Computed values

the gas-phase reaction SiH3Cl + H2O → SiH3(OH) + HCl was studied in transition-state theory on r2SCAN-D4//PBE0-D3(BJ) (remark: not checked against measurements; the barrier from the reactants' complex may be much higher), where its log10(k_obs/s⁻¹) under pseudo-first-order conditions, 100 Pa co-reactant, 200 °C equals -5.5, its log10(k_obs/s⁻¹) under pseudo-first-order conditions, 100 Pa co-reactant, 300 °C equals -4.0 and its log10(k_obs/s⁻¹) under pseudo-first-order conditions, 100 Pa co-reactant, 400 °C equals -2.9.
the gas-phase reaction TaH5 + HF → TaH4F + H2 was studied in transition-state theory on ωB97M-V//PBE0-D3(BJ) (remark: not checked against measurements; the reactants first form a complex; the barrier from the reactants' complex may be much higher), where its log10(k_obs/s⁻¹) under pseudo-first-order conditions, 100 Pa co-reactant, 300 °C equals 6.6 and its log10(k_obs/s⁻¹) under pseudo-first-order conditions, 100 Pa co-reactant, 400 °C equals 6.1.
the gas-phase reaction Si2H6 + NH3 → SiH2(SiH3)(NH2) + H2 was studied in transition-state theory on ωB97M(2)//PBE0-D3(BJ) (remark: not checked against measurements; the barrier from the reactants' complex may be much higher), where its log10(k_obs/s⁻¹) under pseudo-first-order conditions, 100 Pa co-reactant, 200 °C equals -15.6, its log10(k_obs/s⁻¹) under pseudo-first-order conditions, 100 Pa co-reactant, 300 °C equals -12.3 and its log10(k_obs/s⁻¹) under pseudo-first-order conditions, 100 Pa co-reactant, 400 °C equals -9.9.
the gas-phase reaction HfCp2Me2 + HF → HfCpMe2F + CpH was studied in transition-state theory on r2SCAN-D4//PBE0-D3(BJ) (remark: not checked against measurements; the barrier from the reactants' complex may be much higher), where its log10(k_obs/s⁻¹) under pseudo-first-order conditions, 100 Pa co-reactant, 200 °C equals -1.4, its log10(k_obs/s⁻¹) under pseudo-first-order conditions, 100 Pa co-reactant, 300 °C equals -0.6 and its log10(k_obs/s⁻¹) under pseudo-first-order conditions, 100 Pa co-reactant, 400 °C equals 0.0.
the gas-phase reaction SiMe(OMe)3 + NH3 → SiMe(NH2)(OMe)2 + MeOH was studied in transition-state theory on PBE0-D3(BJ) (remark: not checked against measurements; the barrier from the reactants' complex may be much higher), where its log10(k_obs/s⁻¹) under pseudo-first-order conditions, 100 Pa co-reactant, 200 °C equals -11.2, its log10(k_obs/s⁻¹) under pseudo-first-order conditions, 100 Pa co-reactant, 300 °C equals -8.9 and its log10(k_obs/s⁻¹) under pseudo-first-order conditions, 100 Pa co-reactant, 400 °C equals -7.2.
the gas-phase reaction Ir(iPr-amd)(chd) + H2 → IrH(chd) + HiPr-amd (chd: 1,3-cyclohexadiene, iPr-amd: N,N'-diisopropylacetamidinato) was studied in transition-state theory on ωB97M(2)//PBE0-D3(BJ) (remark: not checked against measurements; the saddle lies below the separated products; oxidative addition wasn't searched), where its log10(k_obs/s⁻¹) under pseudo-first-order conditions, 100 Pa co-reactant, 200 °C equals -8.1, its log10(k_obs/s⁻¹) under pseudo-first-order conditions, 100 Pa co-reactant, 300 °C equals -4.8 and its log10(k_obs/s⁻¹) under pseudo-first-order conditions, 100 Pa co-reactant, 400 °C equals -2.4.
the gas-phase reaction MoO2Br2 + H2 → MoO2HBr + HBr was studied in transition-state theory on ωB97M-V//PBE0-D3(BJ) (remark: not checked against measurements), where its log10(k_obs/s⁻¹) under pseudo-first-order conditions, 100 Pa co-reactant, 200 °C equals -12.3, its log10(k_obs/s⁻¹) under pseudo-first-order conditions, 100 Pa co-reactant, 300 °C equals -9.4 and its log10(k_obs/s⁻¹) under pseudo-first-order conditions, 100 Pa co-reactant, 400 °C equals -7.4.
Within transition-state theory on ωB97M-V//PBE0-D3(BJ), the gas-phase reaction WOCl4 + NH3 → WOCl3(NH2) + HCl (remark: not checked against measurements; the barrier from the reactants' complex may be much higher) is found to have a log10(k_obs/s⁻¹) under pseudo-first-order conditions, 100 Pa co-reactant, 200 °C of -4.3, a log10(k_obs/s⁻¹) under pseudo-first-order conditions, 100 Pa co-reactant, 300 °C of -3.0 and a log10(k_obs/s⁻¹) under pseudo-first-order conditions, 100 Pa co-reactant, 400 °C of -2.1.
the gas-phase reaction Ni(acac)2 + H2 → NiH(acac) + Hacac (acac: acetylacetonato) was studied in transition-state theory on CCSD(T)//PBE0-D3(BJ) (remark: not checked against measurements; the saddle lies below the separated products; a ground state's spin is unsure; the program warned about an electronic state; the products need a change of spin; oxidative addition wasn't searched), where its log10(k_obs/s⁻¹) under pseudo-first-order conditions, 100 Pa co-reactant, 200 °C equals -9.0, its log10(k_obs/s⁻¹) under pseudo-first-order conditions, 100 Pa co-reactant, 300 °C equals -6.6 and its log10(k_obs/s⁻¹) under pseudo-first-order conditions, 100 Pa co-reactant, 400 °C equals -5.0.
the gas-phase reaction WCl6 + SiH4 → WHCl5 + SiH3Cl was studied in transition-state theory on CCSD(T)//ωB97M-V (remark: not checked against measurements), where its log10(k_obs/s⁻¹) under pseudo-first-order conditions, 100 Pa co-reactant, 200 °C equals -6.1, its log10(k_obs/s⁻¹) under pseudo-first-order conditions, 100 Pa co-reactant, 300 °C equals -4.3 and its log10(k_obs/s⁻¹) under pseudo-first-order conditions, 100 Pa co-reactant, 400 °C equals -3.0.
Within transition-state theory on ωB97M(2)//PBE0-D3(BJ), the gas-phase reaction Sb(OEt)3 + H2O → Sb(OH)(OEt)2 + EtOH (remark: not checked against measurements; the barrier from the reactants' complex may be much higher) is found to have a log10(k_obs/s⁻¹) under pseudo-first-order conditions, 100 Pa co-reactant, 200 °C of -3.4, a log10(k_obs/s⁻¹) under pseudo-first-order conditions, 100 Pa co-reactant, 300 °C of -2.5 and a log10(k_obs/s⁻¹) under pseudo-first-order conditions, 100 Pa co-reactant, 400 °C of -1.9.
Within transition-state theory on ωB97M(2)//PBE0-D3(BJ), the gas-phase reaction ZnMe2 + H2S → ZnMe(SH) + CH4 (remark: not checked against measurements; the barrier from the reactants' complex may be much higher) is found to have a log10(k_obs/s⁻¹) under pseudo-first-order conditions, 100 Pa co-reactant, 200 °C of -6.2, a log10(k_obs/s⁻¹) under pseudo-first-order conditions, 100 Pa co-reactant, 300 °C of -4.5 and a log10(k_obs/s⁻¹) under pseudo-first-order conditions, 100 Pa co-reactant, 400 °C of -3.3.